Task: estimate the PET-OMat-S (machine-learned potential) result for Lu2InSi2 (Immm).
Answer: shear modulus (VRH average) 44.38 GPa, polycrystalline Young's modulus (Hill) 112.6 GPa, Voigt-Reuss-Hill Poisson ratio ν_VRH 0.268, longitudinal wave velocity of the polycrystalline aggregate 4.104 km s⁻¹, polycrystalline shear wave velocity 2.310 km s⁻¹ and Θ_D (elastic) 278.2 K

Task: estimate the DFT (LDA) result for Ag₃Fe (Pm3̄m, No. 221) (remark: not the ground state).
Answer: electronic density of states near the Fermi level (within about 0.2 eV) 1.766 states/eV per atom, average Fermi velocity 1.619 10⁵ m/s, spin polarization near the Fermi level -84.40 % and maximum spin magnetic moment on a single atom 2.720 Bohr magnetons

Task: estimate the BEEF-vdW result for SnCr₂FeO₆ (R3, No. 146) (remark: doubtful: it includes the strain energy of another functional's geometry).
Answer: ΔH_f -1.65 eV atom⁻¹

Task: estimate the GAM result for In₂Ce (Cmmm, No. 65).
Answer: ΔH_f -0.42 eV atom⁻¹

Q: What does PET-OMat-S (machine-learned potential) give for Ga₂Co₄MnV (R3̄m, No. 166) (biaxially strained by +3% in the (0001) plane)?
A: The E_strain is 22.50 meV per atom and the direction-averaged in-plane stress σ_ip (positive for tension) is 9.596 GPa.

Q: What does hybrid DFT (HSE06) give for Co4IrRhSi2 (P-4m2) (remark: doubtful: it relaxed to a cell whose proportions differ from the given one's by over 8%)?
A: The electronic density of states near the Fermi level (within about 0.2 eV) is 0.291 states/eV per atom, the spin polarization near the Fermi level is -1.05 % and the maximum spin magnetic moment on a single atom is 1.972 Bohr magnetons.

Task: estimate the DFT-PBEsol result for RuCrMo₂N₄ (P3m1, No. 156) (P3m1 ordering, 4% unlike pairs).
Answer: ΔH_f -0.33 eV atom⁻¹

Task: estimate the HSE06+D3 result for TiPt2S6 (R-3) (at 3 GPa).
Answer: electron effective mass m* 0.98 m_0

Q: What does DFT (r2SCAN) give for In3GaN4 (R-3m) (at 7.5 GPa)?
A: The V/N is 11.4 Å^3/atom.

Task: estimate the DFT (LDA) result for Ni₅Ba₆S₁₅ (R32, No. 155) (remark: doubtful: it includes the strain energy of another functional's geometry).
Answer: ΔH_f -1.15 eV atom⁻¹

Q: What does DFT (r2SCAN) give for Rb₂CsI₃Br₆ (C2/m, No. 12)?
A: The electron effective mass m* is 0.91 m_0.

Task: estimate the DFT (LDA) result for NiCo₄InSe₈ (F4̄3m, No. 216).
Answer: computed bandgap 0.00 eV

Q: What does hybrid DFT (HSE06) give for AgTa₃ (Pm3̄n, No. 223)?
A: The V/N is 17.7 Å^3/atom.

Q: What does DFT (LDA) give for Ga₂Co₂Ge (P3̄m1, No. 164)?
A: The electronic density of states near the Fermi level (within about 0.2 eV) is 0.654 states/eV per atom.

Task: estimate the DFT (r2SCAN) result for Rb2CdPb (Cmcm).
Answer: shear modulus (VRH average) 6.46 GPa, polycrystalline Young's modulus (Hill) 16.58 GPa, Voigt-Reuss-Hill Poisson ratio ν_VRH 0.283, longitudinal wave velocity of the polycrystalline aggregate 2.122 km s⁻¹ and polycrystalline shear wave velocity 1.168 km s⁻¹

Q: What does mBEEF give for ZnSc₂GdN (P4/mmm, No. 123)?
A: The ΔH_f is -0.91 eV atom⁻¹.